{"formula": "HI adsorbed on Ru(0001) already carrying 9.8 CO adsorbates per square nanometre", "case": "surface cell area 1.02 nm²", "xc": "r2SCAN+rVV10//rev-vdW-DF2", "remark": "the same calculation in rev-vdW-DF2 missed its lab check on clean surfaces", "chemisorption or physisorption energy (negative if bound) [eV]": -0.79}
{"formula": "Sn(NMe2)4 adsorbed on clean Pd(111)", "case": "molecularly adsorbed at 0.95 per nm²", "xc": "rev-vdW-DF2", "remark": "the same calculation in r2SCAN+rVV10 missed its lab check; partly dissociated, with a bond stretched by over 18%", "E_slab+ads − E_slab − E_ads,free [eV]": -3.49}
{"formula": "(CH3)3CNH2* on Ir(111) at an acac precoverage of 3.1 nm⁻²", "case": "1.61 nm² cell, acac: acetylacetonate", "xc": "r2SCAN+rVV10//rev-vdW-DF2", "remark": "the same calculation in rev-vdW-DF2 missed its lab check on clean surfaces; the layer rearranges into a higher form than its reference, and a lower one may exist; the layer has a lower arrangement that the search missed; the search may have missed a lower arrangement of the layer", "chemisorption or physisorption energy (negative if bound) [eV]": -0.71}
{"formula": "SiCl4(ads) on (Co,Si)-terminated CoSi(100) with PF3(ads) already present at 3.4 nm⁻²", "case": "surface cell area 1.17 nm²", "xc": "r2SCAN+rVV10//rev-vdW-DF2", "remark": "the same calculation in rev-vdW-DF2 missed its lab check on clean surfaces; the slab's lower magnetic state isn't used", "chemisorption or physisorption energy (negative if bound) [eV]": -0.82, "E_ads − E_ads(clean surface), positive if weaker [eV]": -0.08}
{"formula": "Al(CH3)3 adsorbed on the Al-terminated Al3Ti(110) surface pre-covered by 15.0 F nm⁻²", "case": "surface cell area 1.4 nm²", "xc": "rev-vdW-DF2", "remark": "this method missed its lab check on clean surfaces; the surface itself rearranges; the layer has a lower arrangement that the search missed; may include a further rebuilding of the surface", "chemisorption or physisorption energy (negative if bound) [eV]": -0.74}
{"formula": "CoCp(CO)2 adsorbed on Si(111), with one CH3 on each top Si atom", "case": "coverage 0.87 per nm², intact", "xc": "r2SCAN+rVV10", "remark": "not checked against measurements", "E_slab+ads − E_slab − E_ads,free [eV]": -0.44}
{"formula": "atomic F adsorbed on Si-terminated Mo3Si(110) precovered with 5.9 F per nm²", "case": "surface cell area 1.35 nm²", "xc": "RPBE//rev-vdW-DF2", "remark": "the same calculation in rev-vdW-DF2 missed its lab check on clean surfaces", "chemisorption or physisorption energy (negative if bound) [eV]": -3.78, "E_ads − E_ads(clean surface), positive if weaker [eV]": 0.92}
{"formula": "MoCp2Cl2 adsorbed on Mo(110) precovered with 11.4 Si per nm²", "case": "surface cell area 1.75 nm²", "xc": "rev-vdW-DF2", "remark": "this method missed its lab check on clean surfaces; the surface itself rearranges", "chemisorption or physisorption energy (negative if bound) [eV]": -1.17}
{"formula": "CH4/β-Si3N4(10-10) adsorption system, bare surface", "case": "molecularly adsorbed at 0.76 per nm²", "xc": "ωB97M-V//r2SCAN+rVV10", "remark": "not checked against measurements", "E_slab+ads − E_slab − E_ads,free [eV]": -0.28}
{"formula": "CH3C(CH2)OH adsorbed on Al/Ru-terminated RuAl(110)", "xc": "RPBE//rev-vdW-DF2", "remark": "the same calculation in rev-vdW-DF2 missed its lab check", "chemisorption or physisorption energy (negative if bound) [eV]": -0.26, "formation energy w.r.t. CH4(g) + H2O(g) + H2(g) [eV]": 3.46}
{"formula": "RuCp2 adsorbed on bare Ge(111), with adatoms and rest atoms (2×2)", "case": "coverage 0.60 per nm², intact", "xc": "ωB97M-V//r2SCAN+rVV10", "remark": "the same calculation in r2SCAN+rVV10 missed its lab check", "E_slab+ads − E_slab − E_ads,free [eV]": -0.69}
{"formula": "Cl adatom on the Ni-terminated (100) facet of δ-Ni2Si, with lattice parameters b < a < c and 11.5 H atoms per nm² preadsorbed", "case": "surface cell area 1.05 nm²", "xc": "optB88-vdW//rev-vdW-DF2", "remark": "the same calculation in rev-vdW-DF2 missed its lab check on clean surfaces; the layer rearranges into a higher form than its reference, and a lower one may exist", "chemisorption or physisorption energy (negative if bound) [eV]": -2.97, "E_ads − E_ads(clean surface), positive if weaker [eV]": 0.54}
{"formula": "CH2CCH2 on the Al/Cu-terminated η2-CuAl(001) surface, with a the longest and b the shortest cell axis", "xc": "optB88-vdW//rev-vdW-DF2", "remark": "the same calculation in rev-vdW-DF2 missed its lab check", "chemisorption or physisorption energy (negative if bound) [eV]": -2.48, "formation energy referenced to gas-phase CH4 and H2 [eV]": 2.16}
{"formula": "SiH4(ads) on (Ni,Si)-terminated NiSi(111) with CO(ads) already present at 8.6 nm⁻²", "case": "surface cell area 1.16 nm²", "xc": "r2SCAN+rVV10//rev-vdW-DF2", "remark": "the same calculation in rev-vdW-DF2 missed its lab check on clean surfaces; the surface itself rearranges", "chemisorption or physisorption energy (negative if bound) [eV]": -0.28, "E_ads − E_ads(clean surface), positive if weaker [eV]": 0.01}
{"formula": "H2O2 bound to hydroxylated monoclinic HfO2(001), areal density of bridging OH 7.6/nm²", "case": "molecularly adsorbed at 0.95 per nm²", "xc": "RPBE-D3//r2SCAN+rVV10", "remark": "not checked against measurements", "E_slab+ads − E_slab − E_ads,free [eV]": -0.92}
{"formula": "SiMe4 adsorbed on fluorinated bixbyite In2O3(111), with 3.4 bridging F per nm²", "case": "molecularly adsorbed at 0.56 per nm²", "xc": "ωB97M-V//r2SCAN+rVV10", "remark": "not checked against measurements", "E_slab+ads − E_slab − E_ads,free [eV]": -0.71}
{"formula": "PH3 adsorbed on a clean 4H-SiC (11-20) slab", "case": "molecularly adsorbed at 0.93 per nm²", "xc": "r2SCAN+rVV10", "remark": "this method missed its lab check; at best metastable, as a reacted form is lower in r2SCAN+rVV10", "E_slab+ads − E_slab − E_ads,free [eV]": -1.40}
{"formula": "BCl3 on GaN(0001) whose topmost Ga atoms carry H at 75% occupancy", "case": "molecularly adsorbed at 0.95 per nm²", "xc": "ωB97M-V//r2SCAN+rVV10", "remark": "not checked against measurements; the slab has an unscreened polarization field; a bond of the surface opens", "E_slab+ads − E_slab − E_ads,free [eV]": -1.80}
{"formula": "TiBr4* on Si-terminated C54-TiSi2(111) with 8.8 preadsorbed CH3* per nm²", "case": "surface cell area 1.36 nm²", "xc": "optB88-vdW//rev-vdW-DF2", "remark": "the same calculation in rev-vdW-DF2 missed its lab check on clean surfaces; the surface itself rearranges; may include a further rebuilding of the surface", "chemisorption or physisorption energy (negative if bound) [eV]": -0.68}
{"formula": "adsorbed HF on IrAl(110) (mixed Al/Ir termination, F precoverage 11.7 nm⁻²)", "case": "surface cell area 1.02 nm²", "xc": "rev-vdW-DF2", "remark": "this method missed its lab check on clean surfaces; the surface itself rearranges; the layer rearranges into a lower form than its reference; may include a further rebuilding of the surface", "chemisorption or physisorption energy (negative if bound) [eV]": -0.63, "E_ads − E_ads(clean surface), positive if weaker [eV]": -0.36}
{"formula": "Rh(MeCp)(chd) adsorbed on Rh(111) precovered with 7.6 CO per nm²", "case": "1.57 nm² cell, chd: 1,3-cyclohexadiene", "xc": "rev-vdW-DF2", "remark": "this method missed its lab check on clean surfaces", "chemisorption or physisorption energy (negative if bound) [eV]": -2.09, "E_ads − E_ads(clean surface), positive if weaker [eV]": -0.74}
{"formula": "SiH3Cl adsorbed on the CH2CHCH2-precovered Si-terminated CoSi2(111) surface (6.3 CH2CHCH2/nm²)", "case": "surface cell area 1.12 nm²", "xc": "r2SCAN+rVV10//rev-vdW-DF2", "remark": "the same calculation in rev-vdW-DF2 missed its lab check on clean surfaces; the surface itself rearranges; the search may have missed a lower arrangement of the layer", "chemisorption or physisorption energy (negative if bound) [eV]": -0.34, "E_ads − E_ads(clean surface), positive if weaker [eV]": -0.05}
{"formula": "HCOOH adsorbed on single-layer WS2 without a substrate", "case": "molecularly adsorbed at 0.72 per nm²", "xc": "rev-vdW-DF2//r2SCAN+rVV10", "remark": "not checked against measurements", "E_slab+ads − E_slab − E_ads,free [eV]": -0.22}
{"formula": "ZrCl4 adsorbed on bare zinc-blende ZnS(110)", "case": "coverage 0.82 per nm², intact", "xc": "RPBE-D3//r2SCAN+rVV10", "remark": "the same calculation in r2SCAN+rVV10 missed its lab check", "E_slab+ads − E_slab − E_ads,free [eV]": -0.89}
{"formula": "TiBr4 adsorbed on Al-terminated γ-TiAl(110) precovered with 7.3 Br per nm²", "case": "1.37 nm² cell", "xc": "rev-vdW-DF2", "remark": "this method missed its lab check on clean surfaces; the surface itself rearranges; an adsorbed state may be short-lived; the layer has a lower arrangement that the search missed; may include a further rebuilding of the surface", "chemisorption or physisorption energy (negative if bound) [eV]": -0.57}
{"formula": "WF6 on unpassivated IrO2(110)", "case": "molecularly adsorbed at 0.83 per nm²", "xc": "r2SCAN+rVV10", "remark": "this method missed its lab check; partly dissociated, with a bond stretched by over 18%; the thin slab distorts", "E_slab+ads − E_slab − E_ads,free [eV]": -1.93}